{"formula": "the reaction Al(C2H5)(acac)* → Al(acac)* + C2H5* on Al-terminated RuAl(100)", "case": "acac: acetylacetonate", "xc": "rev-vdW-DF2", "remark": "this method missed its lab check", "ETS − EIS, with the adsorbed reactant as initial state [eV]": 1.53}
{"formula": "the reaction cyclo[C(CHCH)CH(O)CHCHCHCH]* → cyclo[C(CHC)CH(O)CHCHCHCH]* + H* on Ru(10-15)", "xc": "RPBE//rev-vdW-DF2", "ETS − EIS, with the adsorbed reactant as initial state [eV]": 0.04}
{"formula": "dissociation of adsorbed CHCHCHCC into adsorbed CHCHCH and C2 on Si-terminated hexagonal MoSi2(10-11)", "xc": "RPBE//rev-vdW-DF2", "ETS − EIS, with the adsorbed reactant as initial state [eV]": 2.34}
{"formula": "reaction cyclo[CCCHCHCHCH]* → CHCHCHCHCC* on Mo/N-terminated β-Mo2N(001)", "xc": "r2SCAN+rVV10//rev-vdW-DF2", "remark": "the same calculation in rev-vdW-DF2 missed its lab check", "ETS − EIS, with the adsorbed reactant as initial state [eV]": 1.43}
{"formula": "CH2CO* → CH2* + CO* on Si-terminated RhSi(011) (MnP type, lattice parameters b < a < c)", "xc": "r2SCAN+rVV10//rev-vdW-DF2", "remark": "the same calculation in rev-vdW-DF2 missed its lab check", "ETS − EIS, with the adsorbed reactant as initial state [eV]": 1.11, "transition-state energy relative to the gas-phase reactant [eV]": -0.84}
{"formula": "reaction Cu(iPr-amd)* → Cu* + iPr-amd* on Al-terminated θ-CuAl2(001) precovered with 6.6 CH3 per nm²", "case": "1.83 nm² cell, iPr-amd: N,N'-diisopropylacetamidinate", "xc": "r2SCAN+rVV10//rev-vdW-DF2", "remark": "the same calculation in rev-vdW-DF2 missed its lab check on clean surfaces' barriers; the surface itself rearranges; the layer rearranges into a higher form than its reference, and a lower one may exist", "ETS − EIS, with the adsorbed reactant as initial state [eV]": 1.37, "transition-state energy relative to the gas-phase reactant [eV]": -2.23, "transition-state energy relative to that on the clean surface, both referenced to the gas phase [eV]": 1.70}
{"formula": "SiH3OC(CH3)(CHC(CH3)(O))* → SiH3* + acac* on Mo(111)", "case": "acac: acetylacetonate", "xc": "optB88-vdW//rev-vdW-DF2", "remark": "the same calculation in rev-vdW-DF2 missed its lab check; a lower, chelated state may have been missed; it probably has a faster way to split; only an estimate, as no saddle converged", "ETS − EIS, with the adsorbed reactant as initial state [eV]": 0.04}
{"formula": "reaction CoCp(CO)* → Co(Cp)* + CO* on Al/Co-terminated CoAl(110)", "xc": "r2SCAN+rVV10//rev-vdW-DF2", "remark": "the same calculation in rev-vdW-DF2 missed its lab check; the energy of spin polarization is rev-vdW-DF2's; the slab's lower magnetic state isn't used", "ETS − EIS, with the adsorbed reactant as initial state [eV]": 0.28}
{"formula": "H-transfer step from adsorbed SiH2Cl2 to the Cu(111) surface, SiH2Cl2* → SiHCl2* + H*", "xc": "RPBE//rev-vdW-DF2", "remark": "the reactant is unbound in this method, so this means little", "ETS − EIS, with the adsorbed reactant as initial state [eV]": 0.05}
{"formula": "the reaction CH3OH* → CH3* + OH* on Si-terminated IrSi(011) (axes b < a < c)", "xc": "r2SCAN+rVV10//rev-vdW-DF2", "remark": "the same calculation in rev-vdW-DF2 missed its lab check", "ETS − EIS, with the adsorbed reactant as initial state [eV]": 1.10, "transition-state energy relative to the gas-phase reactant [eV]": -0.09}
{"formula": "the reaction CH3OH* → CH2OH* + H* on Co/Si-terminated CoSi(100)", "xc": "r2SCAN+rVV10//rev-vdW-DF2", "remark": "the same calculation in rev-vdW-DF2 missed its lab check; the slab's lower magnetic state isn't used", "ETS − EIS, with the adsorbed reactant as initial state [eV]": 1.05, "transition-state energy relative to the gas-phase reactant [eV]": 0.05}
{"formula": "AlH(CH3)Cl* dissociation to Al(CH3)Cl* + H* on the RhAl(110) surface exposing both Al and Rh", "xc": "r2SCAN+rVV10//rev-vdW-DF2", "remark": "the same calculation in rev-vdW-DF2 missed its lab check; the top lies below the separated reactants or products", "ETS − EIS, with the adsorbed reactant as initial state [eV]": 0.05, "transition-state energy relative to the gas-phase reactant [eV]": -2.93}